Computed values

protolytic elimination of H2 from SiH2Cl2 + CH3CH(CH3)OH to form SiHCl2OCH(CH3)2 in the gas phase | ωB97X-D3(BJ) | Si-H distance (reacting bond in the first reactant) 1.47 Å | Si-H Mayer bond order (reacting bond in the first reactant) 0.94 | Hirshfeld charge on the Si in the first reactant 0.35 e | H-O distance (reacting bond in the second reactant) 0.96 Å | H-O Mayer bond order (reacting bond in the second reactant) 0.98
second transition state in the aqueous cleavage of the Si-H bond of Si(SiH3)3-H (a cluster model of silicon) by OH⁻, 3 further explicit waters, etchant at 1 mol/L, associative path; at this point: Si-H breaks and H transfer | B3LYP-D4/C-PCM | Si-H distance (bond to the leaving group) 2.147 Å | magnitude of the imaginary frequency 489 cm-1
first intermediate in the aqueous cleavage of the Si-H bond of SiH(SiH3)2-H (a cluster model of silicon) by OH⁻, 2 further explicit waters, etchant at 1 mol/L, associative path; at this point: adduct | B3LYP-D4/C-PCM | Si-H distance (bond to the leaving group) 1.594 Å | Si-O distance (new bond) 1.901 Å | angle between the new bond and the bond to the leaving group 177 degrees
first transition state in the aqueous cleavage of the Si-H bond of SiH(GeH3)2-H (a cluster model of SiGe) by OH⁻, 3 further explicit waters, etchant at 1 mol/L, associative path; at this point: Si-O forms | B3LYP-D4/C-PCM | Si-H distance (bond to the leaving group) 1.528 Å | magnitude of the imaginary frequency 120 cm-1 | Si-O distance (forming bond) 2.342 Å | angle between the forming bond and the bond to the leaving group 179 degrees
gas-phase ligand exchange MoH2Cp2 + SiH2Cl2 → MoHCp2Cl + SiH3Cl | ωB97X-D3(BJ) | Si-H distance (new bond in the second product) 1.48 Å | Si-H Mayer bond order (new bond in the second product) 0.95 | Hirshfeld charge on the Si in the second product 0.34 e
the second transition state in the aqueous cleavage of the Si-H bond of Si(OH)-H on an edge of a ten-atom cage cut from silicon and capped with H, as on a (100) face (a cluster model of silicon) by water, 3 further explicit waters, in pure water, associative path; at this point: Si-H breaks and 2 H transfers | B3LYP-D4/C-PCM | Si-H distance (bond to the leaving group) 1.697 Å | magnitude of the imaginary frequency 580 cm-1
the transition state of the gas-phase ligand exchange SiH2Cl2 + SiH2Cl2 → SiHCl3 + SiH3Cl, singlet path | ωB97X-D3(BJ) | Si-H distance (breaking bond) 1.58 Å | Si-H Mayer bond order (breaking bond) 0.51 | Si-Cl distance (breaking bond) 2.36 Å | Si-Cl Mayer bond order (breaking bond) 0.61 | Si-Cl distance (forming bond) 2.45 Å | Si-Cl Mayer bond order (forming bond) 0.53
first transition state in the aqueous oxidation of the Si-H bond of Si(OSiH3)2(SiH3)-H (a cluster model of silicon's native oxide) by H2O2, 3 further explicit waters, etchant at 1 mol/L, multistep oxidation; at this point: Si-O forms and H transfer | B3LYP-D4/C-PCM | Si-H distance (bond to the leaving group) 1.483 Å | magnitude of the imaginary frequency 396 cm-1 | Si-O distance (forming bond) 1.972 Å | angle between the forming bond and the bond to the leaving group 85 degrees
the second intermediate in the aqueous cleavage of the Si-H bond of Si(SiH3)(SnH3)(OH)-H (a cluster model of SiGeSn) by OH⁻, 3 further explicit waters, etchant at 1 mol/L, associative path; at this point: with the bond broken and a new group on the center | B3LYP-D4/C-PCM | Si-H distance (bond to the leaving group) 3.498 Å
second intermediate in the aqueous cleavage of the Si-H bond of Si(GeH3)2F-H (a cluster model of SiGe) by HF2⁻, 3 further explicit waters, etchant at 1 mol/L, associative path; at this point: adduct | B3LYP-D4/C-PCM | Si-H distance (bond to the leaving group) 1.519 Å
gaseous SiHEt2, name: diethylhydridosilicon | ωB97X-D3(BJ) | Si-H distance (center to ligand) 1.499 Å | Si-C distance (center to ligand) 1.885 Å | C-Si-C angle 111 degrees | C-Si-H angle 110 degrees
the gas-phase abstraction SiH2Cl2 + H → SiHCl2 + H2 | ωB97X-D3(BJ) | Si-H distance (reacting bond in the first reactant) 1.47 Å | Si-H Mayer bond order (reacting bond in the first reactant) 0.94 | Hirshfeld charge on the Si in the first reactant 0.35 e
the product complex of the gas-phase ligand exchange AlH(CH3)2 + SiH2I2 → Al(CH3)2I + SiH3I, singlet | ωB97X-D3(BJ) | Si-H distance (bond that the reaction forms) 1.47 Å | Si-H Mayer bond order (bond that the reaction forms) 0.95
the first transition state in the aqueous cleavage of the Si-H bond of Si(SiH3)(NH2)(OH)-H (a cluster model of silicon with nitrogen) by OH⁻, 3 further explicit waters, etchant at 1 mol/L, associative path; at this point: Si-O forms and H transfer | B3LYP-D4/C-PCM | Si-H distance (bond to the leaving group) 1.503 Å | magnitude of the imaginary frequency 142 cm-1 | Si-O distance (forming bond) 2.471 Å | angle between the forming bond and the bond to the leaving group 176 degrees
gaseous SiH(NH2)⁺, doublet, cation of: amidohydridosilicon | ωB97X-D3(BJ) | Si-H distance (center to ligand) 1.490 Å | Si-N distance 1.641 Å | H-Si-N angle 117 degrees
gas-phase SiH2Cl2 oxidative addition at (acac)Rh(COD) forming (acac)RhH(SiHCl2)(COD), acac: acetylacetonate, cod: 1,5-cyclooctadiene | ωB97X-D3(BJ) | Si-H distance (broken bond, in the product) 2.40 Å | Si-H Mayer bond order (broken bond, in the product) 0.10 | Rh-Si distance (new bond in the product) 2.25 Å | Rh-Si Mayer bond order (new bond in the product) 0.96 | Rh-H distance (new bond in the product) 1.54 Å | Rh-H Mayer bond order (new bond in the product) 0.80
gaseous SiHFBr⁻, singlet, anion of: bromofluorosilyl radical | ωB97X-D3(BJ) | Si-H distance 1.541 Å | Si-F distance 1.675 Å | Si-Br distance 2.427 Å | Br-Si-F angle 98 degrees | Br-Si-H angle 91 degrees | F-Si-H angle 96 degrees
water-solvated Si(SiH3)3-H, bond at the dash intact, prior to any attack | B3LYP-D4/C-PCM | Si-H distance (bond to the leaving group) 1.491 Å
TS of the protolysis SiH(CH3)3(g) + HCOOH(g) → Si(CH3)3(OCHO)(g) + H2(g), singlet PES | ωB97X-D3(BJ) | Si-H distance (breaking bond) 1.74 Å | Si-H Mayer bond order (breaking bond) 0.42 | H-O distance (breaking bond) 1.34 Å | H-O Mayer bond order (breaking bond) 0.31 | Si-O distance (forming bond) 1.99 Å | Si-O Mayer bond order (forming bond) 0.61
gaseous SiH3(SH)⁺, doublet, cation of: (sulfanyl)silane | ωB97X-D3(BJ) | Si-H distance (center to ligand) 1.467 Å | Si-S distance 2.265 Å | smallest H-Si-H angle 116 degrees | largest H-Si-H angle 117 degrees | smallest H-Si-S angle 100 degrees | largest H-Si-S angle 102 degrees
gaseous SiH3(OtBu), name: (tert-butoxy)silane | ωB97X-D3(BJ) | Si-H distance (center to ligand) 1.489 Å | Si-O distance 1.640 Å | smallest H-Si-H angle 108 degrees | largest H-Si-H angle 110 degrees | smallest H-Si-O angle 106 degrees | largest H-Si-O angle 112 degrees
first-order saddle point along the gas-phase abstraction path from SiH2Cl2 + NH2 to SiHCl2 + NH3, doublet pathway | ωB97X-D3(BJ) | Si-H distance (breaking bond) 1.59 Å | Si-H Mayer bond order (breaking bond) 0.72 | N-H distance (forming bond) 1.47 Å | N-H Mayer bond order (forming bond) 0.29
the second transition state in the aqueous oxidation of the Si-H bond of Si(OSiH3)(SiH3)2-H (a cluster model of silicon's native oxide) by HO2⁻, 3 further explicit waters, etchant at 1 mol/L, multistep oxidation; at this point: H-O forms, Si-H breaks and O-O breaks | B3LYP-D4/C-PCM | Si-H distance (bond to the leaving group) 1.639 Å | magnitude of the imaginary frequency 646 cm-1
intermediate in the aqueous cleavage of the Si-H bond of Si(BH3⁻)(SiH3)(OH)-H (a cluster model of silicon with boron) by F⁻, 3 further explicit waters, etchant at 1 mol/L, associative path; at this point: adduct | B3LYP-D4/C-PCM (remark: continuum solvation is poor at so high a charge) | Si-H distance (bond to the leaving group) 1.631 Å | Si-F distance (new bond) 1.881 Å | angle between the new bond and the bond to the leaving group 166 degrees
gas-phase oxidative addition Ru(Me-amd)2(CO) + SiH4 → RuH(Me-amd)2(SiH3)(CO), Me-amd: N,N'-dimethylacetamidinate | ωB97X-D3(BJ) (remark: a species has a lower, rearranged form; the bond is only partly broken in the product) | Si-H distance (broken bond, in the product) 1.76 Å | Si-H Mayer bond order (broken bond, in the product) 0.41 | Ru-Si distance (new bond in the product) 2.41 Å | Ru-Si Mayer bond order (new bond in the product) 0.66 | Ru-H distance (new bond in the product) 1.61 Å | Ru-H Mayer bond order (new bond in the product) 0.56
gaseous Si3H8⁻, doublet, anion of: trisilane | ωB97X-D3(BJ) (remark: the ion is at best metastable) | Si-H distance (center to ligand) 1.507 Å | Si-Si distance (center to ligand) 2.437 Å | H-Si-H angle (at the central atom) 104 degrees | H-Si-Si angle (at the central atom) 100 degrees | Si-Si-Si angle (at the central atom) 146 degrees
gas-phase ligand exchange SiH3N(CH3)2 + Al(N(CH3)2)3 → SiH2(N(CH3)2)2 + AlH(N(CH3)2)2 | ωB97X-D3(BJ) | Si-H distance (reacting bond in the first reactant) 1.49 Å | Si-H Mayer bond order (reacting bond in the first reactant) 0.95 | Hirshfeld charge on the Si in the first reactant 0.34 e | Al-N distance (reacting bond in the second reactant) 1.78 Å | Al-N Mayer bond order (reacting bond in the second reactant) 1.11 | Hirshfeld charge on the Al in the second reactant 0.58 e
the gas-phase ligand exchange SiH2I2 + Al(C2H5)3 → SiHI2CH2CH3 + AlH(C2H5)2 | ωB97X-D3(BJ) | Si-H distance (reacting bond in the first reactant) 1.48 Å | Si-H Mayer bond order (reacting bond in the first reactant) 0.94 | Hirshfeld charge on the Si in the first reactant 0.24 e | Al-C distance (reacting bond in the second reactant) 1.96 Å | Al-C Mayer bond order (reacting bond in the second reactant) 1.03 | Hirshfeld charge on the Al in the second reactant 0.57 e
gaseous SiH2F2⁻, doublet, anion of: difluorosilane | ωB97X-D3(BJ) (remark: the ion is at best metastable) | Si-H distance (center to ligand) 1.509 Å | Si-F distance (center to ligand) 1.731 Å | F-Si-F angle 166 degrees | F-Si-H angle 94 degrees | H-Si-H angle 110 degrees
third transition state in the aqueous cleavage of the Si-H bond of Si(OH)3-H by OH⁻, 3 further explicit waters, etchant at 1 mol/L, associative path; at this point: H transfer | B3LYP-D4/C-PCM | Si-H distance (bond to the leaving group) 3.421 Å | magnitude of the imaginary frequency 1231 cm-1
gaseous SiHF⁺, doublet, cation of: fluorosilylene | ωB97X-D3(BJ) | Si-H distance 1.511 Å | Si-F distance 1.544 Å | F-Si-H angle 114 degrees
gas-phase ligand-exchange reaction SiH3N(CH3)2 + BCl3 → SiH2ClN(CH3)2 + BHCl2 | ωB97X-D3(BJ) | Si-H distance (reacting bond in the first reactant) 1.49 Å | Si-H Mayer bond order (reacting bond in the first reactant) 0.95 | Hirshfeld charge on the Si in the first reactant 0.34 e | B-Cl distance (reacting bond in the second reactant) 1.74 Å | B-Cl Mayer bond order (reacting bond in the second reactant) 1.33 | Hirshfeld charge on the B in the second reactant 0.16 e